Task: estimate the DD-RSH-CAM result for K on Al's site in InAl3As4 in P-43m (an ordered alloy).
Answer: PL FWHM (300 K, electron capture, initial charge -1) 0.26 eV

Q: What does HSE06 on r²SCAN geometries give for an O atom (bonded to 3 Ga at 1.82 to 1.99 Å) in glassy Ga2O3 (melt-quench model no. 5, without defects) (remark: such values missed their lab check; a learned potential made the glass)?
A: The ¹⁷O QCC (C_Q) is 5.48 MHz.

Q: What does HSE06 on r²SCAN+rVV10 geometries give for zinc blende ZnS with Ca on 4.17% of the cation sites (stress-free, one quasi-random Zn46Ca2S48 cell) (remark: this method missed its lab check)?
A: The calculated band gap (counting any defect levels) is 3.4 eV.

Q: What does PBEsol give for perovskite CaTiO3 with 1 Bi and 1 Na both substituting for Ca per 8 formula units (lowest in energy of the configurations tested, no applied stress, space group Pm, referred to pseudocubic axes a ≤ b ≤ c) (remark: not checked against measurements; the perovskite cell's tilts and polarity may come from its cation order; the cell is polar, so this may be a frozen ferroelectric's response; includes local shifts around the defects)?
A: The ionic polarization P_ion (nominal charges) is 13.5 μC cm⁻².

Task: estimate the PW6B95-D3(BJ)//ωB97X-D3(BJ) result for the gas-phase silylation Ir(Me-amd)(CO)2 + Si2H6 → Ir(SiH3)(CO)2 + SiH3N(C(CH3)(NCH3))(CH3) (Me-amd: N,N'-dimethylacetamidinate) (remark: not checked against measurements).
Answer: enthalpy change at 298 K from the separated reactants to the singlet activated complex of step 2 of 2 10.7 kJ/mol

Task: estimate the transition-state theory on rev-vdW-DF2//r²SCAN+rVV10 result for the reaction N-Ti(C5H5)(NMe2)2* + NH3 → N-Ti(C5H5)(NH2)(NMe2)* + HNMe2 (co-reactant's ligand exchange; following N-H* + TiCp(NMe2)3 → N-Ti(C5H5)(NMe2)2* + HNMe2; the grafted Ti is bonded to one N of the surface) on TiN(111) where the next N layer is entirely NH (slab model with a 0.93 nm² lateral cell) (remark: r2SCAN+rVV10 missed its lab check on barriers; a higher saddle may lie on the way).
Answer: log10 k_ads→TS (k in s⁻¹) at 300 °C 1.9 and log10 k_ads→TS (k in s⁻¹) at 400 °C 3.3

Task: estimate the HSE06 result for the V_Ti defect in anatase TiO2 (total magnetic moment 0 μB for q = -2 and 1 μB for q = -3, metastable configuration at q = -2) (remark: one charge is never the lowest (negative U); a lower electronic state was found; such values missed their lab check).
Answer: E(q = -2, Req of q = -3) − E(q = -2, Req of q = -2) 2.48 eV

Task: estimate the harmonic transition-state theory on r²SCAN+rVV10//rev-vdW-DF2 result for Rh(Me-amd)(CO)2* → Rh(CH3NC(CH3)NCH2)(CO)2* + H* on Rh(111) with 7.6 CO nm⁻² preadsorbed (1.57 nm² cell, Me-amd: N,N'-dimethylacetamidinate) (remark: the same calculation in rev-vdW-DF2 missed its lab check on clean surfaces' barriers; any barrier to entering the layer is left out; the slab's lower magnetic state isn't used; may be too fast, as any rise to the separated fragments isn't counted).
Answer: log10(reaction probability per collision from the gas) at 300 °C, site blocking by the layer ignored 0.0

Task: estimate the DLPNO-CCSD(T)/CBS//B3LYP-D4 plus ωB97M-V/SMD solvation with no outer waters result for the complexation reaction [Au(C3H3O4)(OH)(H2O)2]⁺ + C3H2O4²⁻ → [Au(C3H2O4)2]⁻ + 3 H2O in water (ligand, in any protonation state: malonate) (remark: the same calculation in ωB97M-V/SMD missed its lab check; the method's mean absolute error on like measurements is 9.5 log units).
Answer: log stability constant (log₁₀ K) at 25 °C 30.9

Q: What does HSE06 on r²SCAN+rVV10 geometries give for a free-standing (001) film of 7 cation layers cut from polar orthorhombic (Pca21) ZrO2 (polar axis c, bare, faces named by its polarization as cut) (remark: not checked against measurements; the film left that phase as it relaxed, and what it became depends on the search)?
A: The electron potential energy in vacuum outside the positive polar surface minus that outside the negative one is 0.01 eV.

Q: What does LC-ωPBE-D3(BJ)/SMD//B3LYP-D4 give for the aqueous oxidation of the Ge-Si bond of GeH3-SiH3 (a cluster model of SiGe) by H2SO5 (3 further explicit waters, etchant at 1 mol/L, its parts already together, one-step oxidation) (remark: this method missed its lab check; the change with temperature is unreliable; ωB97M-V's barriers for Ge and SiGe are far above those from measured etch rates)?
A: The log10(k_Eyring/s⁻¹) per bond at 80 °C with 1 mol/L pre-associated etchant is -10.0 and the log10(k_Eyring/s⁻¹) per bond at 130 °C with 1 mol/L pre-associated etchant is -8.2.

Task: estimate the r²SCAN molecular dynamics result for one impact of a neutral 25 eV Ar atom on low-quartz SiO2(0001) with 9.7 geminal silanols per square nanometre, in which 9.7 OH per square nanometre have been exchanged for F (normal incidence, aimed 0.1 Å from the highest Si atom, on a line passing 0.91 Å from an F 1.3 Å above the top and 0.10 Å from an Si at the top, slab at 0 K, at the moment of greatest force on the projectile) (remark: one trajectory, not a mean).
Answer: force acting on the projectile 22.3 eV/Å, projectile distance to the closest fluorine atom 1.67 Å and projectile position along the inward surface normal, with the highest host atom as zero -2.42 Å